DFT results

NbS4W in Cm, 2D sheet, 2L by r2SCAN+rVV10 → mean density of states in a window of roughly ±0.2 eV centred on E_F 0.437 states/eV per atom
HfO2 in P4_2/nmc, (100)-oriented surface, 9.0 Å thick film by HSEsol → EA 1.65 eV; vs expt.: HfO2 (phase not stated): electron affinity = 2.5 eV
α-quartz O2Si, (0001)-oriented surface, 5.5 Å thick film by DFT (PBEsol) → mean NN distance 1.578 Å, slab thickness d between the centres of the outermost atoms 4.478 Å, minimum distance between any two atoms 1.525 Å
Mo4Ta in Fmmm, (010)-oriented surface, 8.9 Å thick film by EAM (force field) → surface energy 2.14 J/m^2
InLi in Pm-3m, point defect Vac_Li⁰, supercell size: 32 atoms by DFT (PBEsol) → mean outward relaxation of the nearest neighbours around the defect -0.137 Å, largest displacement magnitude among host-lattice atoms 0.137 Å
AlGaI6O18 in P3 by r2SCAN+D3(BJ)-ATM → low-frequency dielectric constant 8.1
CoCu3 in Pm-3m by DFT (PBEsol) → elastic stiffness c12 159.5 GPa, elastic stiffness c44 97.80 GPa, largest single-site spin moment (m_max) 1.290 μ_B, polycrystalline Poisson's ratio ν (Hill average) 0.354, longitudinal sound speed in the polycrystalline material 5.212 km/s, isotropic aggregate V_S 2.480 km/s
AsGaIn2Sb2 in Imm2, (010)-oriented surface, 20.2 Å thick film by PET-OMat-S (machine-learned potential) → surface energy 0.36 J/m^2
O2Zr in Pnma, (010)-oriented surface, 5.1 Å thick film by rigid-ion Morse (force field) → surface energy 2.57 J/m^2; vs expt.: O2Zr (amorphous): mean surface energy = 0.7 J/m² (surface enthalpy, derived from calorimetric data)
NaLi3ScNbN4 in Pm by DFT (PBEsol) (remark: doubtful: the cell and its end members may not have kept one structure) → mixing enthalpy with respect to P2/m Li4ScNbN4 and P2/m Na4ScNbN4 52.30 meV per atom
CuPt-ordered InAlP2 in R3m, (11-20) surface, 4.1 Å film by DFT (PBE) → surface energy 0.54 J/m^2
FeCo4 in I4/mmm, neutral Fe vacancy, 25-atom cell, Co-rich by DFT (PBE) → ΔE_f 1.85 eV